{"compound": "cubic Y2O3", "space_group": "Ia-3", "system": "N on O's site, charge +2, spin 1/2, about C1 symmetry, nucleus: Y with 5 O at 2.20 to 2.27 Å and 1 N at 2.30 Å, 2.3 Å from the atom with the most spin", "method": "DD-PBE0 on HSE06 geometries", "remark": "the isotropic part lacks core polarization", "⁸⁹Y Fermi contact coupling a_iso [MHz]": 5.17, "A_dip(⁸⁹Y) (A∥ = A_iso + 2A_dip) [MHz]": 0.29}